First-principles data

| crystal | system | method | remark | ΔG$_{rxn}$ (25 °C, each gas at 1 bar) [eV] | ΔG$_{rxn}$ (400 °C, each gas at 1 bar) [eV] | ΔG$_{rxn}$ (900 °C, each gas at 1 bar) [eV] |
|---|---|---|---|---|---|---|
| silicon-rich hydrogenated amorphous silicon nitride (SiN:H) with 13% H (modelled as Si52N56H16) | reaction Si-N + HBr → Si-Br + H-N of one molecule with one Si-N bond, at one 1.74 Å bond picked for a low transition state and for a low product, with the attacked Si bonded to 2 N and 2 Si, and the leaving N to 1 H and 2 Si at angles of 113° and 138° to the bond | r2SCAN+rVV10 | this method missed its lab check on reaction energies; the glass is a bond-switching model; the attacked bond doesn't fully break | -0.04 | 0.53 | 1.26 |
| Zr$_2$Al$_2$O$_7$ in non-crystalline form | reaction Al-O + H2 → Al-H + H-O of one molecule with one Al-O bond, at one 1.81 Å bond picked for a low product, with the attacked Al bonded to 5 O, and the leaving O to 2 Al and 1 Zr at angles of 104° and 136° to the bond | r2SCAN+rVV10 | this method missed its lab check on reaction energies; a learned potential made the glass; other bonds change too; the search is unsure in glasses with a metal; the attacked bond doesn't fully break | 1.46 | 1.97 | 2.67 |
| GeSe in non-crystalline form | reaction Ge-Se + HF → Ge-F + H-Se of one molecule with one Ge-Se bond, at one 2.37 Å bond picked for a low transition state, with the attacked Ge bonded to 2 Se and 2 Ge, and the leaving Se to 2 Ge at an angle of 113° to the bond | r2SCAN+rVV10 | this method missed its lab check on reaction energies; a learned potential made the glass; the attacked bond doesn't fully break | 0.48 | 0.97 | 1.60 |